tetragonal Lu8Si5C (I-4)
functional: PBEsol
energy of formation: -0.60 eV per atom

orthorhombic zinc yttrium oxide (ZnY2O4) (Cmcm)
functional: r2SCAN
remark: without LO-TO splitting
top optical phonon: 576 cm⁻¹

AgSe (C2/m)
functional: r2SCAN
volume: 22.0 Å³ per atom

rhombohedral LaPdGaSn intermetallic (R3m)
functional: PBEsol
volume: 22.7 Å³ per atom